Pt₂Zn₄AlSi, (112̄0)-oriented film, approximately 10 Å thick, indexed in the ordered unit cell, with Ni on the outermost Pt sites / HSE06 hybrid DFT / electronic DOS in a window of about ±0.2 eV centered on the Fermi energy 0.225 states/eV per atom
Ta₃MoAs₃P (Cm), (010) surface plane, 6.7 Å thin film / r2SCAN meta-GGA / electronic DOS in a window of about ±0.2 eV centered on the Fermi energy 0.571 states/eV per atom
LaPdIn2 (Cmcm) / DFT (PBEsol) / electronic DOS in a window of about ±0.2 eV centered on the Fermi energy 0.708 states/eV per atom
Mg₄ZnSn₃ (P4/mmm) / HSE06 hybrid DFT / electronic DOS in a window of about ±0.2 eV centered on the Fermi energy 0.334 states/eV per atom
MoPt₂ (Immm), (110) surface plane, 11.3 Å thin film / r2SCAN meta-GGA / electronic DOS in a window of about ±0.2 eV centered on the Fermi energy 0.787 states/eV per atom
Ta₂WN₃ (P6̄m2) / HSE06 hybrid DFT / electronic DOS in a window of about ±0.2 eV centered on the Fermi energy 0.310 states/eV per atom
CuHfP₂ (P4/nmm), (100) surface plane, 10.6 Å thin film / DFT (PBEsol) / electronic DOS in a window of about ±0.2 eV centered on the Fermi energy 0.354 states/eV per atom
AlSnS₂ (I4/mcm), (100) surface plane, 7.8 Å thin film / r2SCAN+SOC / electronic DOS in a window of about ±0.2 eV centered on the Fermi energy 0.328 states/eV per atom
Ni3Bi2Te2, (001) film, about 12 Å thick (on the ordered crystal's own axes), with As for the outermost Bi / HSE06 hybrid DFT / electronic DOS in a window of about ±0.2 eV centered on the Fermi energy 0.405 states/eV per atom
ScNiGa₂ (Cmcm), (001) surface plane, 6.4 Å thin film / DFT (PBEsol) / electronic DOS in a window of about ±0.2 eV centered on the Fermi energy 0.792 states/eV per atom
Ca2MnBiO6 (C2/m) / DFT-LDA (remark: not the ground state) / electronic DOS in a window of about ±0.2 eV centered on the Fermi energy 0.281 states/eV per atom / spin polarisation in the vicinity of the Fermi level 25.67 % / maximum spin magnetic moment on a single atom 2.893 μB
RhO2 (Pa-3), (110) surface, 3.4 Å film / mBEEF / electronic DOS in a window of about ±0.2 eV centered on the Fermi energy 0.393 states/eV per atom
Mg₂ZrRh (I4/mmm), (100) surface plane, 10.7 Å thin film / DFT (PBEsol) / electronic DOS in a window of about ±0.2 eV centered on the Fermi energy 0.735 states/eV per atom
Rb₂TcBr₂I₄ (C2/m), (001) surface plane, 12.6 Å thin film / r2SCAN+D3(BJ) / electronic DOS in a window of about ±0.2 eV centered on the Fermi energy 1.301 states/eV per atom
TaIrSi (Pnma), (001) surface plane, 10.9 Å thin film / DFT (PBEsol) / electronic DOS in a window of about ±0.2 eV centered on the Fermi energy 0.657 states/eV per atom
Au₃Ge₂ (P1̄), (010) surface plane, 5.3 Å thin film / r2SCAN meta-GGA / electronic DOS in a window of about ±0.2 eV centered on the Fermi energy 0.355 states/eV per atom
ordered CoGa₀.₅Al₀.₅ (Fm3̄m), (110) surface plane, 8.0 Å thin film / r2SCAN meta-GGA / electronic DOS in a window of about ±0.2 eV centered on the Fermi energy 0.637 states/eV per atom
VAu₃ (P4/nmm) / r2SCAN+SOC / electronic DOS in a window of about ±0.2 eV centered on the Fermi energy 0.672 states/eV per atom
ZrAuIn, (101̄0)-oriented film, approximately 12 Å thick, indexed in the ordered unit cell, with Cu on the outermost Au sites / r2SCAN meta-GGA / electronic DOS in a window of about ±0.2 eV centered on the Fermi energy 0.412 states/eV per atom / spin polarisation in the vicinity of the Fermi level 0.99 % / maximum spin magnetic moment on a single atom 0.563 μB
PtNi₂CuAl₄ (P4mm), (110) surface plane, 4.1 Å thin film / SG4 / electronic DOS in a window of about ±0.2 eV centered on the Fermi energy 0.384 states/eV per atom
TiW (Cmme), (010) surface plane, 9.1 Å thin film / TASK / electronic DOS in a window of about ±0.2 eV centered on the Fermi energy 1.149 states/eV per atom
copper monoxide (I4/m), (100) surface plane, 6.8 Å thin film / HSE06 hybrid DFT / electronic DOS in a window of about ±0.2 eV centered on the Fermi energy 0.448 states/eV per atom
BaAg₂Al₂ (P4/nmm), (100) surface plane, 6.9 Å thin film / HSEsol / electronic DOS in a window of about ±0.2 eV centered on the Fermi energy 0.520 states/eV per atom
Au8Sb, (110) film, about 13 Å thick, with Pd for the outermost Au / EV93 / electronic DOS in a window of about ±0.2 eV centered on the Fermi energy 0.361 states/eV per atom